1. Sn₃Se₅S, 2D form: PBEsol (remark: doubtful: the cell and its end members may not have kept one structure) E_mix (reference: SnSe₂ and SnS₂ sheets of the same type) 2.659 meV/atom